- Hf3Si3N8 [C2]: GLLB-SC calculated lowest direct bandgap 3.672 eV
- FeWS2Se2 [C2/m]: PBEsol+SOC total magnetic moment per atom 0.40 Bohr magnetons per atom
- L12 TiIr3 [Pm-3m], pressurized to 8 GPa: AM05 calculated band gap 0.00 eV
- YLuBi2 [P4/mmm]: PET-OMat-S (machine-learned potential) (remark: without LO-TO splitting) ω_max(Γ) 141 1/cm